DFT results

rock-salt BaTe (space group Fm-3m, cubic), structure from r2SCAN with the rVV10 vdW correction
functional: G0W0@PBE
calculated band gap: 2.85 eV

BiMn2O5 (space group Pbam)
functional: RPBE
remark: of the electrons alone, at long wavelengths
refractive index: 3.00
birefringence: 0.237